formula, symmetry, system, method, result, experimental value
Ba2GaGe, Amm2, -, r2SCAN+rVV10, density 5.16 g/cm³; energy above competing phases 36 meV/atom; cohesive energy 3.51 eV/atom; states at Fermi level 0.40 per eV per atom, -
Ba3Sr4O7, Immm, -, r2SCAN, density 5.46 g/cm³; energy above competing phases 36 meV/atom; cohesive energy 5.21 eV/atom, -
Hf2TiN2, Immm, -, r2SCAN, density 11.07 g/cm³; energy above competing phases 120 meV/atom; cohesive energy 6.92 eV/atom; states at Fermi level 0.51 per eV per atom, -
Cu16Al15SbSe16S16, P1, no spin, r2SCANh, density 4.27 g/cm³, -
Ni8CoRh15O32, P-1, -, HSE06, density 7.10 g/cm³; energy above competing phases 7 meV/atom, -
MgZnTeSe, I212121, -, r2SCAN+rVV10, density 4.50 g/cm³; energy above competing phases 79 meV/atom; cohesive energy 3.10 eV/atom, -
La2Ni2Si, Immm, -, r2SCAN, density 7.03 g/cm³; energy above competing phases 48 meV/atom; cohesive energy 4.90 eV/atom; states at Fermi level 0.61 per eV per atom, -
Ti6AlC4, Pmma, -, r2SCAN, density 4.42 g/cm³; energy above competing phases 24 meV/atom; cohesive energy 6.52 eV/atom; states at Fermi level 0.38 per eV per atom, -
Na2CdSnS4, Pmn21, -, r2SCAN, density 3.13 g/cm³; energy above competing phases 35 meV/atom; cohesive energy 3.22 eV/atom, -
Zr6Cu16Al7, Fm-3m, -, r2SCAN, density 6.98 g/cm³; energy above competing phases -38 meV/atom; cohesive energy 4.58 eV/atom; states at Fermi level 0.39 per eV per atom, -
Fe2TiO5, Cmcm, -, r2SCAN+U+rVV10, density 4.37 g/cm³; energy above competing phases 42 meV/atom, "density 4.36 g/cm³ (pseudobrookite, from X-ray cell)"
MAB phase Mn2AlB2, Cmmm, -, r2SCAN, density 5.49 g/cm³; energy above competing phases -12 meV/atom; cohesive energy 4.88 eV/atom; states at Fermi level 0.36 per eV per atom, -
La6Ir3Ag, Cm, -, r2SCAN, density 8.70 g/cm³; energy above competing phases 72 meV/atom; cohesive energy 5.37 eV/atom; states at Fermi level 0.82 per eV per atom, -
Co5Al6, Immm, -, PBEsol, density 5.69 g/cm³; energy above competing phases 34 meV/atom; states at Fermi level 0.44 per eV per atom, -
Ag2CdSiTe2S2, C2, -, r2SCAN+rVV10, density 5.41 g/cm³; energy above competing phases 92 meV/atom; cohesive energy 3.29 eV/atom, -
Rb2NaCeBr6, Fm-3m, -, r2SCAN+rVV10, density 3.69 g/cm³; energy above competing phases 74 meV/atom; cohesive energy 3.60 eV/atom, -